compound & functional & remark & lowest hopping diffusion barrier [eV] & E$_a$ for hopping along the second-fastest diffusion direction [eV] \\
\hline
isolated Ru adatom on strained Cu(110) (in-plane ε$_{xx}$ = ε$_{yy}$ = −1.5%) & RPBE & not checked against measurements & 0.247 & 1.785 \\